Calculated properties

With RPBE on rescaled r²SCAN geometries, we obtain for a suspended 0.77 nm diameter [10-10]-oriented nanowire of rhenium (P63/mmc, no. 194) (15-atom repeat unit) a g(E_F), electronic density of states per atom at the Fermi level of 1.00 states/(eV atom).